Simulation summary

Calculations on La2Th3 (No. 139) with r2SCAN+rVV10 yield an average volume per atom of 32.9 A^3/atom.
With r2SCAN meta-GGA, we obtain for Zr2VMo5N3 (No. 123) an average volume per atom of 13.3 A^3/atom.
Calculations on Bi2B6O9 (No. 150) with HSE06 hybrid DFT yield a calculated lowest direct bandgap of 1.09 eV.
Calculations on Sr6Ge (P4/nmm) with r2SCAN meta-GGA (remark: the magnetic order is undecided) yield a net magnetization of 0.02 Bohr magnetons per atom.
Calculations on LiMgCr6GaC3 (No. 156) with r2SCAN meta-GGA yield a G of 46 GPa and an E-modulus of 112 GPa.
Calculations on ZnGa2SnN4 (Pmn21) (light: 520, lifetime: 1, gap: HSE06, bands: semilocal) with AMSET (on r2SCAN's bands) yield a μe in the photovoltaic cell of 1996.5 cm2/V·s and a hole mobility (μh) of the cell's absorber of 87.5 cm2/V·s.
Calculations on Tl2CaO4 (No. 63) with r2SCAN meta-GGA yield an ε∞ (r2SCAN) of 6.02.
Calculations on LiLa4MoTc2O12 (No. 2) with HSE06 hybrid DFT yield a net magnetization of 0.15 Bohr magnetons per atom.
With r2SCAN meta-GGA, we obtain for ZrNiSi (No. 62) a formation energy from the elements of -0.94 eV per atom.
Calculations on CaZnSn2 (No. 4) with r2SCAN meta-GGA yield a net magnetization of 0.00 Bohr magnetons per atom.
Calculations on Ag2MgSiS4 (No. 121) with r2SCAN meta-GGA yield an average volume per atom of 21.7 A^3/atom.
Calculations on GaTiSbO6 (No. 60) with r2SCAN+rVV10 yield a net magnetization of 0.00 Bohr magnetons per atom.